DFT results

Formula, Symmetry, Case, Method, Result
ScGa3N4, Cm, -, hybrid DFT (HSE06), high-frequency dielectric constant 5.41; refractive index 2.32; optical birefringence 0.030; electronic zero-frequency reflectivity R(0) 0.159; α_e 13.8 Å³ per formula unit
Ba2AgSb, Fm-3m, -, r2SCAN and r2SCAN+rVV10, largest ω_LO among the polar modes 122 1/cm
cesium tetrabromothallate, P212121, -, r2SCAN+rVV10 and r2SCAN, Raman shift Δν̃ of the most intense peak 172 1/cm; percent of the area under the Raman spectrum due to the strongest band 43; Raman scattering efficiency of the most intense mode 2100 ×10⁻⁹ per cm per sr; Raman efficiency (total) 4900 ×10⁻⁹ per cm per sr; isotropic average of the electronic dielectric tensor 3.57
RhPSe, P213, p-type carriers, HSE06 with spin–orbit coupling, "S (900 K, doping 1e+18 cm⁻³) 715 μV/K; S (900 K, doping 1e+19 cm⁻³) 517 μV/K; S (900 K, doping 1e+20 cm⁻³) 321 μV/K; S (900 K, doping 1e+21 cm⁻³) 143 μV/K"
Cu6TaVTe8, P-4m2, -, r2SCAN and r2SCAN+rVV10, static ε_r 10.3
CaTa2O6, C2/m, at 300 K, DFT (r2SCAN), phonon thermal conductivity in the a direction inside one 100 nm grain 4.0 W/m·K; intragranular κ_lat along the b axis (grain size 100 nm) 8.4 W/m·K; lattice thermal conductivity κ_L of an individual 100 nm crystallite along the c axis 3.0 W/m·K
Al2AuBa, Cmcm, -, PBEsol with spin–orbit coupling, a-axis resistivity at 300 K 22 uOhm cm; electrical resistivity along the b axis at 300 K 52 uOhm cm; c-axis resistivity at 300 K 26 uOhm cm
Ag2La2O2SeS, P4mm, -, DFT (r2SCAN), ordinary refractive index 2.571; refractive index n_c (E ∥ c) 2.494
TlDySe2, R-3m, holes, hybrid DFT (HSE06), "S (600 K, doping 1e+18 cm⁻³) 422 μV/K; S (600 K, doping 1e+19 cm⁻³) 231 μV/K; S (600 K, doping 1e+20 cm⁻³) 83 μV/K"
CsGdSiS4, P212121, at 300 K, r2SCAN+rVV10, 3rd-order/2nd-order force ratio in percent for thermal displacements with classical statistics 17; percentage of the inverse lifetime of heat-carrying phonons due to four-phonon collisions 10; off-diagonal contribution to lattice thermal conductivity in percent 10
Mg7Si8O24, C2/m, mobile electrons, HSE06 with spin–orbit coupling, maximum PF/τ at 300 K 4.0 ×10¹⁰ W/(m K² s); maximum PF/τ at 600 K 2.9 ×10¹⁰ W/(m K² s); maximum PF/τ at 900 K 2.2 ×10¹⁰ W/(m K² s)
SmK2P2S7, C2, -, r2SCAN+rVV10 and r2SCAN, elastic tensor component C44 1.0 GPa; elastic tensor component C55 2.8 GPa; elastic tensor component C66 14.6 GPa; elastic tensor component C15 3.8 GPa; elastic tensor component C25 2.9 GPa; elastic tensor component C35 3.8 GPa